Computed values

At the r2SCAN+U level, a random solid solution of VₓTi₁₋ₓO₂ (x = 0.75) (Pnma) shows a mean absolute spin magnetic moment within V atomic spheres of 0.80 μ_B.
According to r2SCAN+U, a random solid solution of VₓTi₁₋ₓO₂ (x = 0.5) (Pmma) (remark: The cell didn't keep the structure that is given, since the atoms of one kind of site moved 0.16 Å together, so its values are those of a distorted form) has a mean absolute spin magnetic moment within V atomic spheres of 0.80 μ_B.
According to r2SCAN, a random solid solution of Au₁₋ₓFeₓ (x = 0.5) (Im3̄m) (remark: The cell didn't keep the structure that is given, since it was strained by 21%, so its values are those of a distorted form) has a mean absolute spin magnetic moment within Au atomic spheres of 0.06 μ_B and a mean absolute spin magnetic moment within Fe atomic spheres of 3.10 μ_B.
According to r2SCAN+U, a random solid solution of (NiₓZn₁₋ₓ)₂P₂O₇ (x = 0.75) (C2/m) has a mean absolute spin magnetic moment within Ni atomic spheres of 1.73 μ_B.